Simulation summary

crystal, symmetry, case, method, remark, result
Hg4SSe2Te, P2/m, -, TASK, doubtful, D(E) averaged from about 0.2 eV below to about 0.2 eV above EF 0.453 states/eV per atom
trigonal InGaTe, "P3m1, #156", -1% uniaxial strain along [0001], PBEsol, -, D(E) averaged from about 0.2 eV below to about 0.2 eV above EF 0.335 states/eV per atom; mean Fermi velocity ⟨vF⟩ 8.382 10⁵ m/s; total energy per atom referenced to zero strain 0.186 meV atom⁻¹; uniaxial stress σ (positive in tension) -0.192 GPa
monoclinic tungsten diarsenide (WAs2), "C2/m, #12", +0.5% biaxial strain in the (001) plane, PBEsol, -, D(E) averaged from about 0.2 eV below to about 0.2 eV above EF 0.395 states/eV per atom; total energy per atom referenced to zero strain 0.826 meV atom⁻¹; mean biaxial stress (tension positive) 1.505 GPa
tetragonal Mg2YPd2, "I4/mmm, #139", -, r2SCAN+SOC, -, D(E) averaged from about 0.2 eV below to about 0.2 eV above EF 0.480 states/eV per atom
tetragonal Pd7Pb, "I4/mmm, #139", -, r2SCAN, -, D(E) averaged from about 0.2 eV below to about 0.2 eV above EF 1.171 states/eV per atom
orthorhombic InAuSb2, "Cmmm, #65", -, optB88-vdW, -, D(E) averaged from about 0.2 eV below to about 0.2 eV above EF 0.547 states/eV per atom
orthorhombic tantalum monoboride (TaB), "Cmcm, #63", +1.6% biaxial strain in the (001) plane, LDA, -, D(E) averaged from about 0.2 eV below to about 0.2 eV above EF 0.226 states/eV per atom; mean Fermi velocity ⟨vF⟩ 6.405 10⁵ m/s; total energy per atom referenced to zero strain 10.63 meV atom⁻¹; mean biaxial stress (tension positive) 9.489 GPa
orthorhombic Sc3Sb2Se, "Immm, #71", -3.6% uniaxial strain along [100], PBEsol, -, D(E) averaged from about 0.2 eV below to about 0.2 eV above EF 0.366 states/eV per atom; total energy per atom referenced to zero strain 8.366 meV atom⁻¹; uniaxial stress σ (positive in tension) -3.321 GPa
tetragonal ordered TiIn0.2Al0.8, "P4/mmm, #123", -, HSE06, -, D(E) averaged from about 0.2 eV below to about 0.2 eV above EF 0.553 states/eV per atom
NiCo2SiGe, P-6m2, -, LDA, -, D(E) averaged from about 0.2 eV below to about 0.2 eV above EF 0.853 states/eV per atom
Ti4RuPd, P4/mmm, -, r2SCAN, "doubtful: the average over energy may be far from the value at the Fermi level itself, and can even change the other way", D(E) averaged from about 0.2 eV below to about 0.2 eV above EF 0.650 states/eV per atom
trigonal Co2Si3, "P-3m1, #164", -, HSEsol, -, D(E) averaged from about 0.2 eV below to about 0.2 eV above EF 0.212 states/eV per atom
trigonal TaMoInC, "P-3m1, #164", -, HSE06, -, D(E) averaged from about 0.2 eV below to about 0.2 eV above EF 0.413 states/eV per atom
PtAl6, C2/m, -, HSE06, -, D(E) averaged from about 0.2 eV below to about 0.2 eV above EF 0.263 states/eV per atom; GH 43.30 GPa; Hill-averaged Young's modulus 114.4 GPa; ν (Hill average) 0.321; polycrystalline P-wave velocity 5.497 km s⁻¹; isotropic aggregate VS 2.823 km s⁻¹
tetragonal PdNiCuSi, "I-4m2, #119", -, HSE12, -, D(E) averaged from about 0.2 eV below to about 0.2 eV above EF 0.287 states/eV per atom; mean Fermi velocity ⟨vF⟩ 8.912 10⁵ m/s
ScPdGe, P-62m, -, HSE03, -, D(E) averaged from about 0.2 eV below to about 0.2 eV above EF 0.465 states/eV per atom
VIr3, Pm-3m, at 6 GPa, HSE06, -, D(E) averaged from about 0.2 eV below to about 0.2 eV above EF 0.341 states/eV per atom; mean Fermi velocity ⟨vF⟩ 6.610 10⁵ m/s
Pt6AuSb, Fm-3m, -, LDA, -, D(E) averaged from about 0.2 eV below to about 0.2 eV above EF 0.869 states/eV per atom
rhombohedral strontium disilicide (SrSi2), "R-3m, #166", -, HSE06, -, D(E) averaged from about 0.2 eV below to about 0.2 eV above EF 0.137 states/eV per atom
PbGe3, R3m, on the lattice of SnGe3, PBEsol, -, D(E) averaged from about 0.2 eV below to about 0.2 eV above EF 0.120 states/eV per atom
cubic Ti2TaSn, "Fm-3m, #225", -, HSE06, -, D(E) averaged from about 0.2 eV below to about 0.2 eV above EF 0.663 states/eV per atom; mean Fermi velocity ⟨vF⟩ 3.811 10⁵ m/s
orthorhombic NbV2Si, "Ama2, #40", -, MS-PBEl, -, D(E) averaged from about 0.2 eV below to about 0.2 eV above EF 1.261 states/eV per atom
orthorhombic Pt5Au, "Cmmm, #65", -, HISS+SOC, -, D(E) averaged from about 0.2 eV below to about 0.2 eV above EF 0.721 states/eV per atom
orthorhombic Ni5Al3, "Cmmm, #65", +3% biaxial strain in the (010) plane, HSE12s, -, D(E) averaged from about 0.2 eV below to about 0.2 eV above EF 0.297 states/eV per atom; total energy per atom referenced to zero strain 13.39 meV atom⁻¹; mean biaxial stress (tension positive) 5.525 GPa